DFT results

G0W0@r2SCAN run on Pt3Bi2S2 (I213, No. 199) finished: G0W0 electron lifetime at 2 eV = 9.8 fs, hot-electron inelastic mean free path at 2 eV calculated with G0W0 = 2.9 nm, hot-electron inelastic mean free path at 5 eV calculated with G0W0 = 1.8 nm, G0W0 quasiparticle lifetime of holes 2 eV below the Fermi level = 10.9 fs, inelastic mean free path (IMFP) of 2 eV holes from G₀W₀ = 1.7 nm